Calculated properties

CuLuSi (#186) by PBEsol → lowest optical phonon at the zone centre (negative if imaginary) 108.5 cm⁻¹
Ni₂B (#140), at a pressure of 6 GPa by r2SCAN → lowest optical phonon at the zone centre (negative if imaginary) 169.2 cm⁻¹
GaLaSiN (#129) by PBEsol → lowest optical phonon at the zone centre (negative if imaginary) 73.37 cm⁻¹
CuRh₅ (#123), at a pressure of 16 GPa by PBEsol → lowest optical phonon at the zone centre (negative if imaginary) 106.0 cm⁻¹
L12 Rh₃Zr, (111) in-plane biaxial strain of +3.6%, no out-of-plane cell relaxation by PBEsol → lowest optical phonon at the zone centre (negative if imaginary) 117.9 cm⁻¹
L12 Al₃Ti, shear strain of +3% between the [110] and [001] directions by HSE06 → lowest optical phonon at the zone centre (negative if imaginary) 263.6 cm⁻¹
Cu₈PtNi (#83), (001) biaxial strain, ε = +0.8% by EAM (force field) → lowest optical phonon at the zone centre (negative if imaginary) 107.6 cm⁻¹
ZnSr₂O₂Br₂ (#12), (100) biaxial strain, ε = -1% by PBEsol → lowest optical phonon at the zone centre (negative if imaginary) 62.79 cm⁻¹, mean electronic relative permittivity 3.914, long-wavelength refractive index (mean over directions) 1.978
Pt₂RhSc (#123) by r2SCAN → lowest optical phonon at the zone centre (negative if imaginary) 117.7 cm⁻¹
CdNbCu4 (F-43m) by r2SCAN → lowest optical phonon at the zone centre (negative if imaginary) 98.30 cm⁻¹
TlYGeI₆ (#149) by r2SCAN → lowest optical phonon at the zone centre (negative if imaginary) 18.76 cm⁻¹, mean electronic relative permittivity 4.892, long-wavelength refractive index (mean over directions) 2.212, birefringence (extraordinary less ordinary index) -0.129
CdMgGe₂P₃As (#1), +4.5% [010] uniaxial strain by r2SCAN → lowest optical phonon at the zone centre (negative if imaginary) 74.68 cm⁻¹, mean electronic relative permittivity 10.20, long-wavelength refractive index (mean over directions) 3.193
NaSbO₂ (#15) by r2SCAN+D4 → lowest optical phonon at the zone centre (negative if imaginary) 60.17 cm⁻¹, mean electronic relative permittivity 4.183, long-wavelength refractive index (mean over directions) 2.045
WSc₂B₆ (#191) by PBEsol → lowest optical phonon at the zone centre (negative if imaginary) 231.8 cm⁻¹, resistivity from phonons at 300 K (in the basal plane) 9.911 μΩ cm, resistivity from phonons at 300 K (along c) 13.45 μΩ cm, electron-phonon coupling constant λ 0.177, electrons' mean free path at 300 K 29.15 nm
PtSi₂ (#58) by optB88-vdW → lowest optical phonon at the zone centre (negative if imaginary) 91.84 cm⁻¹
Be2CuAlS4 (I-42m) by PET-MAD-S 1.6 (machine-learned potential) → lowest optical phonon at the zone centre (negative if imaginary) 118.5 cm⁻¹
BaCs₂H₄ (#139) by PBEsol → lowest optical phonon at the zone centre (negative if imaginary) -195.6 cm⁻¹, mean electronic relative permittivity 3.311, long-wavelength refractive index (mean over directions) 1.820, birefringence (extraordinary less ordinary index) 0.035
ordered InP₀.₇₅Sb₀.₂₅ (#121) by r2SCAN → lowest optical phonon at the zone centre (negative if imaginary) 58.26 cm⁻¹, mean lattice thermal conductivity at 300 K 19.28 W/(m K), lattice thermal conductivity across the c axis at 300 K 19.77 W/(m K), lattice thermal conductivity along the c axis at 300 K 18.30 W/(m K), mean lattice thermal conductivity at 300 K with a single isotope of each element 19.41 W/(m K)
Ti3Mn2Fe (P4/mmm), +1.5% biaxial strain in the (001) plane by PET-OMat-S (machine-learned potential) → lowest optical phonon at the zone centre (negative if imaginary) 102.7 cm⁻¹
ordered Cs₀.₅Na₀.₅S (#44) by LDA → lowest optical phonon at the zone centre (negative if imaginary) 84.31 cm⁻¹
Sc2ZnAl (P4/mmm), +3% biaxial strain in the (110) plane by PET-OMAD-S (machine-learned potential) → lowest optical phonon at the zone centre (negative if imaginary) 142.8 cm⁻¹
cotunnite HfO2 (Pnma), +2.4% biaxial strain in the (001) plane by r2SCAN → lowest optical phonon at the zone centre (negative if imaginary) 81.38 cm⁻¹, mean electronic relative permittivity 5.337, long-wavelength refractive index (mean over directions) 2.310; vs experimental value: unstrained HfO2 (phase not stated): electronic permittivity = 4 (refractive index squared), refractive index = 1.95 (infrared)
Cd₆SeTe₅ (#146) by Stillinger-Weber (force field) → lowest optical phonon at the zone centre (negative if imaginary) 55.85 cm⁻¹
Ni₂AuAgSr₂Si₄ (#21) by r2SCAN → lowest optical phonon at the zone centre (negative if imaginary) 55.58 cm⁻¹
Zn₂GeSiN₄ (#82) by PET-OMat-S (machine-learned potential) → lowest optical phonon at the zone centre (negative if imaginary) 169.5 cm⁻¹
TiZr₂HfO₈ (#35) by PBEsol → lowest optical phonon at the zone centre (negative if imaginary) 79.40 cm⁻¹, mean lattice thermal conductivity at 300 K 5.508 W/(m K), mean lattice thermal conductivity at 300 K with a single isotope of each element 5.526 W/(m K)
ZnBa₃N₂O (#123) by PBEsol → lowest optical phonon at the zone centre (negative if imaginary) 45.90 cm⁻¹
Rb2In2PbSn (P4mm), +3.6% shear strain between [001] and [110] by HSE06 → lowest optical phonon at the zone centre (negative if imaginary) 27.68 cm⁻¹
ordered W₀.₇₅Mo₀.₂₅Ta₂ (#71), at a pressure of 16 GPa by r2SCAN → lowest optical phonon at the zone centre (negative if imaginary) 111.4 cm⁻¹
Rb2AgInBr4 (P2/m) by MACE-MPA-0 (machine-learned potential) → lowest optical phonon at the zone centre (negative if imaginary) -33.80 cm⁻¹
C₅N₄ (#161) by HSE06+D3 → lowest optical phonon at the zone centre (negative if imaginary) 45.06 cm⁻¹
BiInO₄ (#13), (001) biaxial strain, ε = +3% by PET-OMAD-S (machine-learned potential) → lowest optical phonon at the zone centre (negative if imaginary) 100.8 cm⁻¹